Calculated properties

crystal, space group, case, functional, bulk elastic modulus [GPa]
Ag1 Au1 Cs2 Se2, "P-6m2, no. 187", -, PET-MAD-S 1.6 (machine-learned potential), 31
Cu7 Pt2, "Immm, no. 71", -, EAM (force field), 133
Mn1 Ni1 Ta2, "P4/mmm, no. 123", -, PET-OMat-S (machine-learned potential), 218
As1 Bi1 Cd2 Rb2, "P4mm, no. 99", -, PET-MAD-S 1.6 (machine-learned potential), 22
Ag7Cu, C2/m, -, EAM (force field), 110
Mg2 Pb1 Se1 Te2, "P3m1, no. 156", -, SevenNet-0 (machine-learned potential), 33
Au1 In4 Ni2, "R-3m, no. 166", -, SevenNet-0 (machine-learned potential), 81
Bi2 Hf3 V1 Zr3, "P-62m, no. 189", -, PET-OMat-S (machine-learned potential), 95
Ca3NiVO6, R-3c, -, MACE-MPA-0 (machine-learned potential), 123
Ga1 In1 La4 N2, "P-6m2, no. 187", keeping the Sc4InGaN2 lattice, PBEsol, 201
Co1 Cu3 Ni2 Pd2, "P4mm, no. 99", -, PET-OMat-S (machine-learned potential), 163
CSe2, P42/mnm, at 0.5 GPa, PET-OMAD-S+D3(BJ) (machine-learned potential), 10